ωB97M-V/SMD//B3LYP-D4 gives the aqueous cleavage of the Si-C bond of Si(OH)3-CF3 (a cluster model of a low-k film, as made or after a plasma) by OH⁻ (3 further explicit waters, etchant at 1 mol/L, associative path) (remark: this method missed its lab check) an E_el(reactant complex) − E_el(separated reactants) of -112.8 kJ/mol, a ΔE_elec of TS1 (Si–O formation, H transfer) vs. separated reactants of -64.7 kJ/mol, an electronic energy of the adduct intermediate relative to the separated reactants of -129.6 kJ/mol, a ΔE(TS2, Si–C cleavage + H transfer) vs. separated reactants of -81.7 kJ/mol and a relative electronic energy of the product complex (separated reactants set to zero) of -202.5 kJ/mol.
one-shot HSE06 on r²SCAN+rVV10 orbitals and geometries predicts that a free-standing (111) slab of polar orthorhombic (Pca21) HfO2 with 6 cation layers (c-axis polarization, 1×2 cell (90 Å²) containing 1 O vacancy and 2 Al in place of Hf, the dopants in the outermost cation plane on the P+ side, with 2 OH⁻ adsorbed on P+ and 2 H⁺ on P−) (remark: not checked against measurements; includes a lasting rearrangement of the host; sensitive to the arrangement of H; the k-mesh can miss a band edge) has an IP of the P+ surface of 7.52 eV, an IE of the P⁻ face of 6.95 eV, an electron affinity χ of the positively poled surface of 1.80 eV, an electron affinity of the negative polar surface of 1.23 eV and a calculated band gap E_g (counting any surface states) of 5.72 eV.
DFT (LDA) predicts that the MoSi2N4/MoSi2N4 bilayer at 0° twist in AbBcBbA BcCaCcB registry (in-plane lattice strained -2% along both axes, site letters run upward, cations lowercase and anions uppercase) (remark: not checked against measurements) has a distance from the top atomic plane of the lower layer to the bottom atomic plane of the upper layer of 3.012 Å, an electrostatic potential jump from the vacuum below to the vacuum above of 104.3 mV, a frequency of the shearing vibration between rigid layers of 15.2 cm⁻¹, a layer-breathing mode (LBM) frequency for rigid layers of 27.0 cm⁻¹ and a change in average atomic-site electrostatic potential from the bottom layer to the top layer of 101.3 mV.
LAK on r²SCAN geometries predicts that a Ga atom (bonded to 4 O; 3.29 Å from the defect) at an O vacancy (charge +2; the missing O was bonded to 2 In and 1 Ga; nearest metals Ga at 1.7 Å, In at 2.1 Å, In at 2.3 Å, In at 3.2 Å and Ga at 3.3 Å) in amorphous oxide with a metal composition of In:Ga:Zn = 3:1:1 (remark: such values missed their lab check; a learned potential made the glass) has a ⁷¹Ga quadrupolar coupling constant C_Q of -25.1 MHz.